DFT results

HSE06 hybrid DFT run on alpha-quartz SiO2, pair made of silicon-site boron and oxygen-site carbon, charge 0, spin 1/2, about C1 symmetry, nucleus: O with 2 Si at 1.61 to 1.62 Å, 2.79 Å from the atom with the most spin finished: ¹⁷O HFC principal value Aii (lowest in magnitude) = -2.95 MHz, intermediate-magnitude principal value of the ¹⁷O hyperfine tensor = -2.99 MHz, largest-magnitude principal value of the ¹⁷O hyperfine tensor = -10.9 MHz, core correction A1c to the ¹⁷O Fermi-contact hyperfine coupling = 1.78 MHz
HSE06 hybrid DFT run on InGaZnO4 [P2/m, #10], fluorine interstitial, Ga and Zn ordered in rows, charge 0, spin 1/2, about Cs symmetry, nucleus: O with 2 Ga at 1.81 to 2.00 Å, with the most spin finished: ¹⁷O HFC principal value Aii (lowest in magnitude) = 58.6 MHz, intermediate-magnitude principal value of the ¹⁷O hyperfine tensor = 59.1 MHz, largest-magnitude principal value of the ¹⁷O hyperfine tensor = -219 MHz, core correction A1c to the ¹⁷O Fermi-contact hyperfine coupling = 80.3 MHz
HSE06 hybrid DFT run on polar orthorhombic HfO2 [Pca2_1, #29], hafnium–oxygen divacancy, charge -3, spin 1/2, on the O site with 3 Hf at a mean 2.10 Å, about C1 symmetry, nucleus: O with 4 Hf at 2.12 to 2.24 Å, 2.24 Å from the atom with the most spin (remark: the electron may be partly the host's own) finished: ¹⁷O HFC principal value Aii (lowest in magnitude) = -14.2 MHz, intermediate-magnitude principal value of the ¹⁷O hyperfine tensor = -14.2 MHz, largest-magnitude principal value of the ¹⁷O hyperfine tensor = -18.2 MHz, core correction A1c to the ¹⁷O Fermi-contact hyperfine coupling = 0.68 MHz
HSE06 hybrid DFT run on alpha-Al2O3, pair made of oxygen-site fluorine and the hydrogen interstitial, charge +1, spin 1/2, about C1 symmetry, nucleus: O with 4 Al at 1.87 to 1.97 Å and 1 H at 2.06 Å, 2.06 Å from the atom with the most spin (remark: this charge is never the stable one) finished: ¹⁷O HFC principal value Aii (lowest in magnitude) = -26.7 MHz, intermediate-magnitude principal value of the ¹⁷O hyperfine tensor = -26.7 MHz, largest-magnitude principal value of the ¹⁷O hyperfine tensor = -52.7 MHz, core correction A1c to the ¹⁷O Fermi-contact hyperfine coupling = 6.40 MHz